According to r²SCAN, Al3Ga3N2P3As (Cm) has a volume per atom of 17.0 Å3/atom.
At the r²SCAN level, V8O (P4_2/mnm) shows a lattice constant a of 8.686 angstrom, a c-axis length of 2.957 angstrom, a density of 6.306 g cm⁻³, an average nearest-neighbour interatomic distance of 2.199 angstrom and a mean bond length at the O site for 6-fold coordination of 2.023 angstrom.
According to rSCAN, Y2VAsO8 (100) (I-4m2) (10.6 Å slab) (remark: doubtful: it includes the strain energy of another functional's geometry) has a surface energy of 0.67 J/m2.
At the MACE-MPA-0 (machine-learned potential) level, Ta2Nb3Te4 (Cm) shows a formation enthalpy of -0.30 eV atom⁻¹.
According to r²SCAN, a Bi-for-Ge substitution (site 3 of 6) in Ge6Si3C (Cm) (1/18 substitution) has a ΔE_sub of 1.95 eV.
Experiment gives AgI (wurtzite, P63mc) a band gap of 2.8 eV (300 K). According to HSE06+D3, 4H-AgI (P63mc) has a calculated smallest direct gap of 2.643 eV and a hole effective mass (harmonic mean over directions) of 0.761 mₑ.
At the GGA-PBEsol level, Sn4GeSe5 (I4) shows a frequency of the lowest Γ-point optical mode (negative values denote imaginary frequencies) of 25.59 cm^-1.
According to DFT-LDA, HfGe2BiO8 (I-4m2) (remark: doubtful: it includes the strain energy of another functional's geometry) has a formation enthalpy of -2.18 eV atom⁻¹.
At the PBEsol+SOC level, Pu4Se3S (Pm-3m) shows a magnetic moment of 2.52 μ_B/atom.
At the EAM (force field) level, FePt3Cu2 (010) (Cmmm) (11.7 Å slab) shows a surface energy of 2.62 J/m2.
According to GGA-PBEsol, Ca2Au6Sb (10-10) (P-3m1) (16.5 Å slab) has an electronic density of states near the Fermi level (within about 0.2 eV) of 0.343 states/eV per atom.
At the HSE level, Y3Ru2Zn (110) (P4/mmm) (9.6 Å slab) (remark: doubtful: it includes the strain energy of another functional's geometry) shows a surface energy of 1.47 J/m2.
At the rev-vdW-DF2 level, TiPtS3Te (P3m1) shows a formation enthalpy of -0.85 eV atom⁻¹.
Experiment gives bulk Pt3In (Cu3Au type, Pm-3m) a band gap of 0 eV (a metal, no gap). At the GGA-PBEsol level, Pt3In (0001) (P6_3/mmc) (6.9 Å slab) shows a calculated VBM–CBM gap of 0.00 eV.
At the HISS level, a Si-for-P substitution in B8 AlP (6.25% Si doping) shows an electronic density of states near the Fermi level (within about 0.4 eV) of 0.111 states/eV per atom.
At the r2SCAN+rVV10 level, the (010) surface of ScCoP (Pnma) (3.7 Å film) shows an E_vac − E_VBM of 3.44 eV.
At the r²SCAN level, a neutral Al-on-Fe antisite (next to 8 Fe) in Fe3Al (Fm-3m) (supercell of 32 atoms) shows a mean radial shift ⟨Δr⟩ of the defect's first neighbours (negative if inward) of -0.010 angstrom and a displacement d_max of the most displaced host atom of 0.027 angstrom.
At the r²SCAN level, a neutral vacant Sr site in LiSr4B3N6 (Im-3m) (28-site supercell, all Δμ = 0 relative to the elemental phases) shows a formation energy E_f of 6.89 eV.
At the MACE-MPA-0+D3(BJ) (machine-learned potential) level, BaScCuSe3 (Cmcm) shows a formation enthalpy of -1.55 eV atom⁻¹.
At the HSE level, Ga3Al2P5 (Imm2) shows a calculated VBM–CBM gap of 2.29 eV.
According to r²SCAN, a Cu-for-Mn substitution in MnPtNi2N (P4/mmm) (1/8 substitution) has a lattice constant a of 3.800 angstrom, a c-axis length of 7.758 angstrom, an average distance from the dopant site to its 2 nearest neighbors of 1.945 angstrom and a relative variation of the volume per atom of -0.373 %.
According to r2SCAN-L, a neutral Cu-on-Pt antisite (next to 3 Au, 6 Cu and 3 Pt) in Pt3Au2Cu4 (C2/m) (supercell of 36 atoms) has an electronic density of states near the Fermi level (within about 0.4 eV) of 0.416 states/eV per atom.
At the HSE level, a Sb-for-Te substitution in CuCo2Te4 (I4_1/amd) (1/16 substitution) shows a ΔE_sub of 0.76 eV.
According to HSE, AgInZrTe3 (010) (P2_1/m) (10.2 Å slab) (remark: doubtful: it includes the strain energy of another functional's geometry) has a surface energy of 0.34 J/m2.
At the vdW-DF-cx level, Ta3NbMo2 (P4/mmm) (remark: doubtful: it includes the strain energy of another functional's geometry) shows a formation enthalpy of -0.13 eV atom⁻¹.
At the HSE level, P substituting for O (5-fold site) in BaO3 (Aea2) (16.7% P) shows a lattice constant a of 6.613 angstrom, a cell parameter along the b axis of 6.717 angstrom, a c-axis length of 6.792 angstrom, an average distance from the dopant site to its 2 nearest neighbors of 1.569 angstrom and a relative variation of the volume per atom of 10.96 %.
At the DFT-LDA level, Ba6RhSb2 (P31m) shows an electronic density of states near the Fermi level (within about 0.4 eV) of 0.855 states/eV per atom.
According to r²SCAN, Na3Ba3PBi2 (10-10) (P-62m) (7.2 Å slab) has an E_vac − E_VBM of 2.99 eV.
At the MACE-MPA-0 (machine-learned potential) level, the (001) surface of Sc2As (P4/nmm) (7.4 Å film) shows a surface energy of 1.07 J/m2.
At the HSE level, NiP2 (Pnnm) shows an electronic density of states near the Fermi level (within about 0.4 eV) of 0.137 states/eV per atom.
At the MACE-MPA-0 (machine-learned potential) level, Ni4InSb (Cmcm) shows a bulk modulus K of 132 GPa.
At the rMGGAC level, Pt5PdSe12 (C2/m) shows an electronic density of states near the Fermi level (within about 0.4 eV) of 0.136 states/eV per atom.